With RPBE + harmonic transition-state theory on rescaled rev-vdW-DF2 geometries and vibrations, we obtain for inward hopping of F at the Cu (111) facet (the most weakly bound atom of an adsorbed layer of 5.9 F atoms/nm² (3 per cell), with the others left on the surface, from its most stable site on the surface to that up to 2.15 Å deep) (remark: not checked against measurements; a lower route may have been missed; rough, as the saddle is mainly a motion of other atoms; the saddle leads to a state with another adatom moved) a rate constant at 200 °C expressed as log₁₀(k/s⁻¹) of -12.3, a rate constant at 300 °C expressed as log₁₀(k/s⁻¹) of -8.0 and a rate constant at 400 °C expressed as log₁₀(k/s⁻¹) of -4.9.
With RPBE + harmonic transition-state theory on rescaled rev-vdW-DF2 geometries and vibrations, we obtain for near-surface F diffusion into the Al-terminated RuAl(100) slab (the most weakly bound atom of an adsorbed layer of 9.8 F atoms/nm² (7 per cell), with the others left on the surface, from its most stable site on the surface to that up to 2.15 Å deep) (remark: not checked against measurements; rough, as the saddle is mainly a motion of other atoms; the saddle leads to a state with another adatom moved) a rate constant at 200 °C expressed as log₁₀(k/s⁻¹) of -15.9, a rate constant at 300 °C expressed as log₁₀(k/s⁻¹) of -10.9 and a rate constant at 400 °C expressed as log₁₀(k/s⁻¹) of -7.4.
Calculations on F penetration into IrAl(110) (Al/Ir termination) (the most weakly bound atom of an adsorbed layer of 5.9 F atoms/nm² (3 per cell), with the others left on the surface, from its most stable site on the surface to that up to 2.15 Å deep) with r2SCAN+rVV10 + harmonic transition-state theory on rescaled rev-vdW-DF2 geometries and vibrations (remark: not checked against measurements; a whole plane shifted sideways, so it may depend on the slab's size; the saddle leads to a state with another adatom moved) yield a rate constant at 200 °C expressed as log₁₀(k/s⁻¹) of -44.7, a rate constant at 300 °C expressed as log₁₀(k/s⁻¹) of -34.9 and a rate constant at 400 °C expressed as log₁₀(k/s⁻¹) of -28.0.
Calculations on C diffusion toward the bulk at the Ni-terminated (100) face of δ-phase Ni2Si (axes b < a < c, 1.9 C atoms/nm², from its most stable site up to 2.15 Å deep to that 2.15 to 4.3 Å deep) with BEEF-vdW + harmonic transition-state theory on rescaled rev-vdW-DF2 geometries and vibrations (remark: not checked against measurements; the saddle leads to a state with a displaced host atom) yield a rate constant at 200 °C expressed as log₁₀(k/s⁻¹) of -2.3, a rate constant at 300 °C expressed as log₁₀(k/s⁻¹) of 0.3 and a rate constant at 400 °C expressed as log₁₀(k/s⁻¹) of 2.2.
Calculations on the reaction Mg-O + H2 → Mg-H + H-O of one molecule with one Mg-O bond in MgSiO3 in non-crystalline form (at one 2.02 Å bond picked for a low product, with the attacked Mg bonded to 5 O, and the leaving O to 1 Si and 2 Mg at angles of 91° and 137° to the bond) with transition-state theory on r2SCAN+rVV10 (remark: not checked against measurements; a learned potential made the glass; other bonds change too; may be several orders of magnitude too high; the search is unsure in glasses with a metal; no tunnelling or back reaction) yield a log10 rate coefficient (s⁻¹, molecule already at the bond, 25 °C) of -24.9.
Calculations on F penetration into NiSi(111) (Ni/Si termination) (axes b < a < c, the most weakly bound atom of an adsorbed layer of 5.2 F atoms/nm² (4 per cell), with the others left on the surface, from its most stable site up to 2.15 Å deep to that 2.15 to 4.3 Å deep) with rev-vdW-DF2 + harmonic transition-state theory (remark: not checked against measurements; metastable, as a structure with another adatom moved lies lower) yield a rate constant at 200 °C expressed as log₁₀(k/s⁻¹) of 8.5, a rate constant at 300 °C expressed as log₁₀(k/s⁻¹) of 9.3 and a rate constant at 400 °C expressed as log₁₀(k/s⁻¹) of 9.8.
With rev-vdW-DF2 + harmonic transition-state theory, we obtain for near-surface F diffusion into the Si-terminated PtSi(011) slab (axes b < a < c, the most weakly bound atom of an adsorbed layer of 5.1 F atoms/nm² (4 per cell), with the others left on the surface, from its most stable site on the surface to that up to 2.37 Å deep) (remark: not checked against measurements; the saddle leads to a state with a displaced host atom) a rate constant at 200 °C expressed as log₁₀(k/s⁻¹) of -39.7, a rate constant at 300 °C expressed as log₁₀(k/s⁻¹) of -30.7 and a rate constant at 400 °C expressed as log₁₀(k/s⁻¹) of -24.4.
With RPBE + harmonic transition-state theory on rescaled rev-vdW-DF2 geometries and vibrations, we obtain for S diffusing outward at the Al-terminated γ-phase TiAl(110) surface (indices of the four-atom cell, 1.5 S atoms/nm², from its most stable site up to 2.15 Å deep to that on the surface) (remark: not checked against measurements; metastable, as a structure with a displaced host atom lies lower; the saddle leads to a state with a displaced host atom) a rate constant at 200 °C expressed as log₁₀(k/s⁻¹) of 5.4, a rate constant at 300 °C expressed as log₁₀(k/s⁻¹) of 6.8 and a rate constant at 400 °C expressed as log₁₀(k/s⁻¹) of 7.7.
With transition-state theory on r2SCAN+rVV10, we obtain for the reaction Al-O + H2 → Al-H + H-O of one molecule with one Al-O bond in Zr2Al2O7 in non-crystalline form (at one 1.86 Å bond picked for a low transition state, with the attacked Al bonded to 5 O, and the leaving O to 2 Al and 2 Zr at angles of 90°, 132° and 140° to the bond) (remark: not checked against measurements; a learned potential made the glass; may be several orders of magnitude too high; the search is unsure in glasses with a metal; rough, as the saddle's unstable mode wasn't resolved; no tunnelling or back reaction) a log10 rate coefficient (s⁻¹, molecule already at the bond, 25 °C) of 7.7 and a log10 of the reaction rate per bond in s⁻¹ at 25 °C, in equilibrium with the gas at 1 bar of -17.2.
Calculations on the reaction Hf-O + H2 → Hf-H + H-O of one molecule with one Hf-O bond in HfAl2O5 in non-crystalline form (at one 1.93 Å bond picked for a low transition state, with the attacked Hf bonded to 7 O, and the leaving O to 2 Hf at an angle of 150° to the bond) with transition-state theory on r2SCAN+rVV10 (remark: not checked against measurements; a learned potential made the glass; may be several orders of magnitude too high; the search is unsure in glasses with a metal; rough, as the saddle's unstable mode wasn't resolved; the attacked bond doesn't fully break; no tunnelling or back reaction) yield a log10 rate coefficient (s⁻¹, molecule already at the bond, 25 °C) of -1.6 and a log10 of the reaction rate per bond in s⁻¹ at 25 °C, in equilibrium with the gas at 1 bar of -18.9.
Calculations on F diffusion away from the bulk at the Sc-terminated ScSi(010) surface (axes c < a < b, the most weakly bound atom of an adsorbed layer of 5.2 F atoms/nm² (3 per cell), with the others left on the surface, from its most stable site up to 2.15 Å deep to that on the surface) with rev-vdW-DF2 + harmonic transition-state theory (remark: not checked against measurements; a lower route may have been missed; the saddle leads to a state with another adatom moved) yield a rate constant at 200 °C expressed as log₁₀(k/s⁻¹) of 10.6, a rate constant at 300 °C expressed as log₁₀(k/s⁻¹) of 11.0 and a rate constant at 400 °C expressed as log₁₀(k/s⁻¹) of 11.3.
Calculations on inward diffusion of B at the W(100) surface (1.2 B atoms/nm², from its most stable site on the surface to that up to 2.15 Å deep) with rev-vdW-DF2 + harmonic transition-state theory (remark: not checked against measurements; the saddle leads to a state with a displaced host atom) yield a rate constant at 200 °C expressed as log₁₀(k/s⁻¹) of -12.6, a rate constant at 300 °C expressed as log₁₀(k/s⁻¹) of -8.1 and a rate constant at 400 °C expressed as log₁₀(k/s⁻¹) of -4.9.
Calculations on the reaction Si-O + HBr → Si-Br + H-O of one molecule with one Si-O bond in amorphous SiOCN with 11% H (modelled as Si40O40N18C10H14) (at one 1.63 Å bond picked for a low transition state, with the attacked Si bonded to 4 O, and the leaving O to 2 Si at an angle of 156° to the bond) with transition-state theory on r2SCAN+rVV10 (remark: not checked against measurements; the glass is a bond-switching model; may be several orders of magnitude too high; no tunnelling or back reaction) yield a log10 rate coefficient (s⁻¹, molecule already at the bond, 25 °C) of -7.1 and a log10 of the reaction rate per bond in s⁻¹ at 25 °C, in equilibrium with the gas at 1 bar of -7.1.
Calculations on inward diffusion of N at the stepped Ir(211) surface (the most weakly bound atom of an adsorbed layer of 9.6 N atoms/nm² (7 per cell), with the others left on the surface, from its most stable site on the surface to that up to 2.15 Å deep) with RPBE + harmonic transition-state theory on rescaled rev-vdW-DF2 geometries and vibrations (remark: not checked against measurements; metastable, as a structure with two adatoms bonded lies lower) yield a rate constant at 200 °C expressed as log₁₀(k/s⁻¹) of -4.1, a rate constant at 300 °C expressed as log₁₀(k/s⁻¹) of -1.1 and a rate constant at 400 °C expressed as log₁₀(k/s⁻¹) of 1.0.
Calculations on subsurface H migration toward the (111) surface of Mo (the most weakly bound atom of an adsorbed layer of 9.7 H atoms/nm² (5 per cell), with the others left on the surface, from its most stable site 2.15 to 4.3 Å deep to that up to 2.15 Å deep, no tunneling) with r2SCAN+rVV10 + harmonic transition-state theory on rescaled rev-vdW-DF2 geometries and vibrations (remark: not checked against measurements) yield a rate constant at 200 °C expressed as log₁₀(k/s⁻¹) of 11.5, a rate constant at 300 °C expressed as log₁₀(k/s⁻¹) of 11.8 and a rate constant at 400 °C expressed as log₁₀(k/s⁻¹) of 12.1.
Calculations on F diffusion away from the bulk at the Si-terminated TaSi2(10-12) surface (the most weakly bound atom of an adsorbed layer of 4.9 F atoms/nm² (5 per cell), with the others left on the surface, from its most stable site up to 2.15 Å deep to that on the surface) with RPBE + harmonic transition-state theory on rescaled rev-vdW-DF2 geometries and vibrations (remark: not checked against measurements; a host atom moved far off its site) yield a rate constant at 200 °C expressed as log₁₀(k/s⁻¹) of 9.8, a rate constant at 300 °C expressed as log₁₀(k/s⁻¹) of 10.3 and a rate constant at 400 °C expressed as log₁₀(k/s⁻¹) of 10.7.